At the r2SCAN+rVV10 level, Sr3LaSbTe3 (P4/mmm) shows a net magnetic moment μ of 0.00 μ_B/atom.

At the HSE06+D3 level, monoclinic Cd1 H3 I1 N1 (C2/m, #12) shows a net magnetic moment μ of 0.00 μ_B/atom.

According to r²SCAN, rhombohedral Hf1 Na1 Te3 Zr1 (R3m, #160) has a net magnetic moment μ of 0.00 μ_B/atom.

At the r2SCAN+rVV10 level, 1T-NiTe2 (P-3m1) shows a net magnetic moment μ of 0.00 μ_B/atom.

According to r2SCAN+rVV10, Zr6RuTe2 (P-62m) has a net magnetic moment μ of 0.00 μ_B/atom.

According to r²SCAN, tetragonal B4 Ho1 Ni1 (I4/mmm, #139) (remark: 4f moments left out) has a net magnetic moment μ of 0.00 μ_B/atom.

At the r2SCAN+rVV10 level, trigonal K2 Pb1 S2 (P-3m1, #164) shows a net magnetic moment μ of 0.00 μ_B/atom.

At the r²SCAN level, orthorhombic Br2 Hf1 O1 (Imm2, #44) shows a net magnetic moment μ of 0.00 μ_B/atom.

At the DFT-LDA level, cubic Ca1 Zn1 (Pm-3m, #221) shows a net magnetic moment μ of 0.00 μ_B/atom.

At the r2SCAN+rVV10 level, Ruddlesden-Popper caesium tetrachlorocadmate shows a net magnetic moment μ of 0.00 μ_B/atom.

At the r2SCAN+rVV10 level, orthorhombic Cr1 I1 Te2 (Cmcm, #63) shows a net magnetic moment μ of 0.00 μ_B/atom.

At the r2SCANh level, Rb2UTiO6 (R3m) shows a net magnetic moment μ of 0.00 μ_B/atom.

According to r2SCAN+rVV10, wurtzite indium monoarsenide has a net magnetic moment μ of 0.00 μ_B/atom.

At the r2SCAN+rVV10 level, Sr4Cd3Se7 (R3) shows a net magnetic moment μ of 0.00 μ_B/atom.

According to r2SCAN+rVV10, CuBO2 delafossite has a net magnetic moment μ of 0.00 μ_B/atom.

At the r2SCAN+rVV10 level, SiC (Amm2) shows a net magnetic moment μ of 0.00 μ_B/atom.

According to r²SCAN, cubic Ir2 Lu1 Sc1 (Fm-3m, #225) has a net magnetic moment μ of 0.00 μ_B/atom.

At the r²SCAN level, hexagonal B1 Na1 Pt3 (P6/mmm, #191) shows a net magnetic moment μ of 0.00 μ_B/atom.

According to r2SCAN+D3, trigonal H1 Si3 (P-3m1, #164) has a net magnetic moment μ of 0.00 μ_B/atom.

At the GGA-PBEsol level, Heusler ScPd2In (Fm-3m) shows a net magnetic moment μ of 0.00 μ_B/atom.

According to r2SCAN+rVV10, tetragonal Ba2 O4 Po1 (I4/mmm, #139) has a net magnetic moment μ of 0.00 μ_B/atom.

At the GGA-PBEsol level, cubic niobium monotelluride (Fm-3m, #225) (remark: the magnetic order is undecided) shows a net magnetic moment μ of 0.00 μ_B/atom.

According to r2SCAN+rVV10, orthorhombic Al1 K3 Sb2 (Ibam, #72) has a net magnetic moment μ of 0.00 μ_B/atom.

According to r²SCAN, NbMo2Ga (P42/mmc) has a net magnetic moment μ of 0.00 μ_B/atom.

At the r²SCAN level, LiMgIn4 (P4/mmm) shows a net magnetic moment μ of 0.00 μ_B/atom.

According to r²SCAN, cubic Co1 Tc1 Zn1 Zr1 (F-43m, #216) has a net magnetic moment μ of 0.41 μ_B/atom.

At the r²SCAN level, rutile-type zirconium(IV) oxide (P4_2/mnm, #136) shows a net magnetic moment μ of 0.00 μ_B/atom.

At the GGA-PBE level, PbSnO3 (R3c) shows a net magnetic moment μ of 0.00 μ_B/atom.

At the HSE level, orthorhombic antimony sesquioxide (Pnma, #62) shows a net magnetic moment μ of 0.00 μ_B/atom.

According to r2SCAN+rVV10, rhombohedral Cl6 Cs1 Cu1 Zr1 (R3m, #160) has a net magnetic moment μ of 0.00 μ_B/atom.

At the r²SCAN level, GdFeO3-type erbium orthoaluminate (remark: 4f moments left out) shows a net magnetic moment μ of 0.00 μ_B/atom.

At the r2SCAN+rVV10 level, hexagonal Se1 Zr1 (P6_3/mmc, #194) shows a net magnetic moment μ of 0.00 μ_B/atom.